First-principles data

formula & symmetry & functional & absorption cross section per particle volume (C_abs/V) for a small sphere immersed in water, 400 to 700 nm [μm²/μm³] & absorption cross section per particle volume (C_abs/V) for a small sphere immersed in water, 700 to 1350 nm [μm²/μm³] \\
\hline
SrNi2Ga2 & I4/mmm & r2SCAN & 27 & 7.1 \\
TiV5W4 & P4/mmm & r2SCAN & 11 & 4.7 \\
Cs3AuPo & P63/m & r2SCAN+rVV10 & 5.5 & 13 \\
Zr3Ni2Ge4 & C2/m & r2SCAN & 13 & 4.7 \\